{"formula": "the aqueous cleavage of the Si-C bond of SiF3-CH3 (a cluster model of a low-k organosilicate) by HF2⁻", "case": "1 further explicit water, etchant at 1 mol/L, associative path", "xc": "LC-ωPBE-D3(BJ)/SMD//B3LYP-D4", "remark": "this method missed its lab check; B3LYP-D4 and ωB97M-V disagree, so the saddle may be misplaced; with so few waters the separated reactants lie too high, so the etchant seems too reactive", "ΔG‡ at 25 °C (maximum rise in G from the reactants or any prior minimum) [kJ/mol]": 132.1, "log10 of the Eyring rate constant per bond (s⁻¹) at 25 °C and 1 M etchant": -10.3}
{"formula": "Si-O cleavage by HF2⁻(aq) in a borosilicate glass model (cluster: Si(OH)3-OB(OH)3⁻)", "case": "3 additional explicit waters, etchant concentration 1 mol/L, associative mechanism, alternative to the lowest-energy path located", "xc": "ωB97M-V/SMD//B3LYP-D4", "remark": "this method missed its lab check; continuum solvation is poor at so high a charge", "ΔG‡ at 25 °C (maximum rise in G from the reactants or any prior minimum) [kJ/mol]": 57.2}
{"formula": "aqueous cleavage of the Si-C bond of SiF-CH2 at a corner of the cage Si4(CH2)6, whose other corners bear H (a cluster model of SiC) by acid hydrolysis with H3O⁺", "case": "microsolvated by 3 extra waters, 1 mol/L etchant, direct reaction without forming an adduct, not the most favorable path found", "xc": "LC-ωPBE-D3(BJ)/SMD//B3LYP-D4", "remark": "this method missed its lab check; rough, as a constrained structure stands in for a saddle; probably too high, as the hydronium must stay beside the bond", "ΔG‡ at 25 °C (maximum rise in G from the reactants or any prior minimum) [kJ/mol]": 202.0}
{"formula": "wet-etch step in which OH⁻(aq) breaks the Si-Si bond of SiH(GeH3)(SiH3)-SiH3 (cluster model of SiGe)", "case": "3 added explicit waters, c(etchant) = 1 mol/L, along the associative path", "xc": "ωB97M-V/SMD//B3LYP-D4", "remark": "this method missed its lab check", "ΔG‡ at 25 °C (maximum rise in G from the reactants or any prior minimum) [kJ/mol]": 61.0, "log10 of the Eyring rate constant per bond (s⁻¹) at 25 °C and 1 M etchant": 2.1, "dilute-limit log k at 25 °C (k = second-order Eyring rate constant per bond in M⁻¹ s⁻¹)": 2.1}
{"formula": "the aqueous cleavage of the Ge-O bond of GeCl(OH)2-OGeH3 (a cluster model of GeO2) by acid hydrolysis with H3O⁺", "case": "3 further explicit waters, etchant at 1 mol/L, an alternative to the lowest path found, associative path", "xc": "r²SCAN-D4/SMD//B3LYP-D4", "remark": "this method missed its lab check", "ΔG‡ at 25 °C (maximum rise in G from the reactants or any prior minimum) [kJ/mol]": 53.1}
{"formula": "aqueous cleavage of the Si-O bond of Si(C2H5)(OH)2-OSiH3 (a cluster model of a low-k film or a silane's monolayer) by H3PO4", "case": "3 added explicit waters, c(etchant) = 1 mol/L, along the associative path", "xc": "ωB97M-V/C-PCM//B3LYP-D4", "remark": "this method missed its lab check", "ΔG‡ at 25 °C (maximum rise in G from the reactants or any prior minimum) [kJ/mol]": 85.5, "log10 of the Eyring rate constant per bond (s⁻¹) at 25 °C and 1 M etchant": -2.2}
{"formula": "the aqueous cleavage of the Si-O bond of Si(OSiH3)F2-OSiH3 (a cluster model of SiO2) by H2O2 (keeping its O-O bond)", "case": "3 further explicit waters, etchant at 1 mol/L, an alternative to the lowest path found, associative path", "xc": "r²SCAN-D4/SMD//B3LYP-D4", "remark": "this method missed its lab check", "ΔG‡ at 25 °C (maximum rise in G from the reactants or any prior minimum) [kJ/mol]": 72.6}
{"formula": "the aqueous cleavage of the Zn-O bond of Zn(OH)(H2O)2-OGa(OH)2(H2O) (a cluster model of an oxide of In, Ga, Zn or Sn, such as IGZO or ITO) by F⁻", "case": "3 further explicit waters, etchant at 1 mol/L, a path on which the metal first binds the new group", "xc": "PBE0-D3(BJ)/SMD//B3LYP-D4", "remark": "this method missed its lab check; the metal has fewer neighbors than in many solids, so may react far more easily than its film; the metal may hold too few waters; ωB97M-V's barriers on metals are below measured ones; forms with a further bridge, which can be much lower, were left out", "ΔG‡ at 25 °C (maximum rise in G from the reactants or any prior minimum) [kJ/mol]": 33.0, "log10 of the Eyring rate constant per bond (s⁻¹) at 25 °C and 1 M etchant": 7.0}
{"formula": "silicon nitride wet-etch step in which H2O cleaves the Si-N bond of the model cluster Si(OH)3-NH2 in aqueous solution", "case": "no further explicit waters, etchant at 1 mol/L, associative path", "xc": "r²SCAN-D4/SMD//B3LYP-D4", "remark": "this method missed its lab check; ωB97M-V's Si-N barriers are far below those from measured etch rates", "ΔG‡ at 25 °C (maximum rise in G from the reactants or any prior minimum) [kJ/mol]": 77.0, "log10 of the per-bond transition state theory rate in s⁻¹ at 25 °C in pure H2O": -0.7}
{"formula": "the aqueous cleavage of the Si-N bond of Si(CH3)(NH2)2-NHSiH3 (a cluster model of SiCN) by F⁻", "case": "3 further explicit waters, etchant at 1 mol/L, associative path", "xc": "ωB97M-V/C-PCM//B3LYP-D4", "remark": "this method missed its lab check; ωB97M-V's Si-N barriers are far below those from measured etch rates", "ΔG‡ at 25 °C (maximum rise in G from the reactants or any prior minimum) [kJ/mol]": 96.0, "log10 of the Eyring rate constant per bond (s⁻¹) at 25 °C and 1 M etchant": -4.0}
{"formula": "aqueous reaction of H2O2 with Ge(GeH3)2(OH)-GeH3 (a model cluster for germanium) that oxidizes the Ge–Ge bond", "case": "+3 explicit H2O, 1 M etchant, 1-step oxidation", "xc": "LC-ωPBE-D3(BJ)/SMD//B3LYP-D4", "remark": "this method missed its lab check; B3LYP-D4 and ωB97M-V disagree, so the saddle may be misplaced; ωB97M-V's barriers for Ge and SiGe are far above those from measured etch rates", "ΔG‡ at 25 °C (maximum rise in G from the reactants or any prior minimum) [kJ/mol]": 189.4, "log10 of the Eyring rate constant per bond (s⁻¹) at 25 °C and 1 M etchant": -20.4}
{"formula": "Ge–H oxidation reaction between the germanium model cluster Ge(GeH3)2F-H and H2O2 in water", "case": "microsolvated by 3 additional H2O, c(etchant) = 1 mol/L, oxidation in multiple steps", "xc": "LC-ωPBE-D3(BJ)/SMD//B3LYP-D4", "remark": "this method missed its lab check; ωB97M-V's barriers for Ge and SiGe are far above those from measured etch rates", "ΔG‡ at 25 °C (maximum rise in G from the reactants or any prior minimum) [kJ/mol]": 164.3, "log10 of the Eyring rate constant per bond (s⁻¹) at 25 °C and 1 M etchant": -16.0}
{"formula": "Si(SiH3)2(OH)-SiH3 + CH3CO3H reaction (aqueous Si-Si oxidation, cluster model of Si)", "case": "+3 explicit H2O, 1 M etchant, 1-step oxidation, alternative to the lowest route found", "xc": "LC-ωPBE-D3(BJ)/SMD//B3LYP-D4", "remark": "this method missed its lab check", "ΔG‡ at 25 °C (maximum rise in G from the reactants or any prior minimum) [kJ/mol]": 114.5}
{"formula": "the aqueous cleavage of the Si-O bond of Si(CH2NH2)(OH)2-OSiH3 (a cluster model of a low-k film or a silane's monolayer) by F⁻", "case": "3 further explicit waters, etchant at 1 mol/L, associative path", "xc": "PBE0-D3(BJ)/SMD//B3LYP-D4", "remark": "this method missed its lab check", "ΔG‡ at 25 °C (maximum rise in G from the reactants or any prior minimum) [kJ/mol]": 50.4, "log10 of the Eyring rate constant per bond (s⁻¹) at 25 °C and 1 M etchant": 4.0}
{"formula": "aqueous cleavage of the Si-O bond of Si(OPO(OH)2)(OSiH3)2-OSiH3 (a cluster model of SiO2) by OH⁻", "case": "3 added explicit waters, c(etchant) = 1 mol/L, along the associative path", "xc": "LC-ωPBE-D3(BJ)/SMD//B3LYP-D4", "remark": "this method missed its lab check", "ΔG‡ at 25 °C (maximum rise in G from the reactants or any prior minimum) [kJ/mol]": 41.3, "log10 of the Eyring rate constant per bond (s⁻¹) at 25 °C and 1 M etchant": 5.6}
{"formula": "aqueous Si-Si cleavage reaction between HF and the SiH(SiH3)(OH)-SiH3 cluster model of silicon", "case": "3 added explicit waters, c(etchant) = 1 mol/L, along the associative path", "xc": "ωB97M-V/SMD//B3LYP-D4", "remark": "this method missed its lab check", "ΔG‡ at 25 °C (maximum rise in G from the reactants or any prior minimum) [kJ/mol]": 84.7, "log10 of the Eyring rate constant per bond (s⁻¹) at 25 °C and 1 M etchant": -2.1, "dilute-limit log k at 25 °C (k = second-order Eyring rate constant per bond in M⁻¹ s⁻¹)": -2.1}
{"formula": "rupture by the aqueous HF2⁻ anion of the silicon-silicon bond in the Si(OSiH3)(SiH3)2-SiH3 cluster used to model silicon covered by its native oxide", "case": "microsolvated by 3 additional H2O, c(etchant) = 1 mol/L, direct path without an adduct", "xc": "LC-ωPBE-D3(BJ)/SMD//B3LYP-D4", "remark": "this method missed its lab check; B3LYP-D4 and ωB97M-V disagree, so the saddle may be misplaced; a lower path may exist", "ΔG‡ at 25 °C (maximum rise in G from the reactants or any prior minimum) [kJ/mol]": 120.6, "log10 of the Eyring rate constant per bond (s⁻¹) at 25 °C and 1 M etchant": -8.3}
{"formula": "wet-etch step in which HCl in water breaks the In-Sb bond of the InSb cluster model In(OH)2(H2O)-SbH2", "case": "1 M preassembled etchant plus 3 more explicit water molecules, initial binding of the incoming ligand at the metal, not the lowest channel identified", "xc": "r²SCAN-D4/SMD//B3LYP-D4", "remark": "this method missed its lab check; the vibrations don't confirm a saddle; the metal has fewer neighbors than in many solids, so may react far more easily than its film; the metal may hold too few waters; ωB97M-V's barriers on metals are below measured ones", "ΔG‡ at 25 °C (maximum rise in G from the reactants or any prior minimum) [kJ/mol]": 133.5}
{"formula": "aqueous cleavage of the Ga-N bond of Ga(OH)2(H2O)-NHGa(OH)2(H2O) (a cluster model of GaN) by oxalic acid", "case": "3 additional explicit waters, etchant concentration 1 mol/L, via initial coordination of the entering group to the metal", "xc": "ωB97M-V/C-PCM//B3LYP-D4", "remark": "this method missed its lab check; rough, as its top isn't a saddle; the metal has fewer neighbors than in many solids, so may react far more easily than its film; the metal may hold too few waters; ωB97M-V's barriers on metals are below measured ones; forms with a further bridge, which can be much lower, were left out", "ΔG‡ at 25 °C (maximum rise in G from the reactants or any prior minimum) [kJ/mol]": 59.3, "log10 of the Eyring rate constant per bond (s⁻¹) at 25 °C and 1 M etchant": 2.4}
{"formula": "aqueous cleavage of the Si-N bond of SiH-NH at a corner of the cage Si4(NH)6, whose other corners bear H (a cluster model of silicon nitride) by water", "case": "+3 explicit H2O, pure H2O, associative", "xc": "ωB97M-V/SMD//B3LYP-D4", "remark": "this method missed its lab check; ωB97M-V's Si-N barriers are far below those from measured etch rates", "ΔG‡ at 25 °C (maximum rise in G from the reactants or any prior minimum) [kJ/mol]": 79.4, "log10 of the per-bond transition state theory rate in s⁻¹ at 25 °C in pure H2O": -1.1}
{"formula": "hydrolysis of the Zr–N bond by liquid water in the Zr(OH)3-NHZr(OH)3 cluster model of an oxidized zirconium nitride surface", "case": "hydrolysis in pure H₂O, 3 explicit waters in addition to the reactants", "xc": "r²SCAN-D4/SMD//B3LYP-D4", "remark": "this method missed its lab check; rough, as its top isn't a saddle; the metal has fewer neighbors than in many solids, so may react far more easily than its film; the metal may hold too few waters; ωB97M-V's barriers on metals are below measured ones; forms with a further bridge, which can be much lower, were left out", "ΔG‡ at 25 °C (maximum rise in G from the reactants or any prior minimum) [kJ/mol]": 40.9, "log10 of the per-bond transition state theory rate in s⁻¹ at 25 °C in pure H2O": 5.6}
{"formula": "the aqueous cleavage of the Si-N bond of Si(NH2)3-NHCH3 (a cluster model of SiCN) by HF with H3O⁺", "case": "3 further explicit waters, etchant at 1 mol/L, its parts already together, associative path", "xc": "ωB97M-V/SMD//B3LYP-D4", "remark": "this method missed its lab check; probably overstates the barrier, as another protonated group would leave first; ωB97M-V's Si-N barriers are far below those from measured etch rates", "ΔG‡ at 25 °C (maximum rise in G from the reactants or any prior minimum) [kJ/mol]": 40.3, "log10 of the pseudo-first-order Eyring rate constant per bond in s⁻¹ at 25 °C and 1 mol/L preassociated etchant": 5.7}
{"formula": "scission of the Si–N bond in a corner SiF-NH moiety of the Si4(NH)6 cage, a molecular model of silicon nitride with H substituents at the remaining corners, by H3PO4 in an aqueous medium", "case": "3 added explicit waters, c(etchant) = 1 mol/L, along the associative path", "xc": "r²SCAN-D4/SMD//B3LYP-D4", "remark": "this method missed its lab check; ωB97M-V's Si-N barriers are far below those from measured etch rates", "ΔG‡ at 25 °C (maximum rise in G from the reactants or any prior minimum) [kJ/mol]": 24.2, "log10 of the Eyring rate constant per bond (s⁻¹) at 25 °C and 1 M etchant": 8.6}
{"formula": "Si–N bond cleavage by aqueous HF2⁻ in the silicon nitride cluster model SiH(OH)2-NHSiH3", "case": "3 added explicit waters, c(etchant) = 1 mol/L, along the associative path", "xc": "ωB97M-V/SMD//B3LYP-D4", "remark": "this method missed its lab check; ωB97M-V's Si-N barriers are far below those from measured etch rates", "ΔG‡ at 25 °C (maximum rise in G from the reactants or any prior minimum) [kJ/mol]": 56.3, "log10 of the Eyring rate constant per bond (s⁻¹) at 25 °C and 1 M etchant": 2.9, "dilute-limit log k at 25 °C (k = second-order Eyring rate constant per bond in M⁻¹ s⁻¹)": 2.9}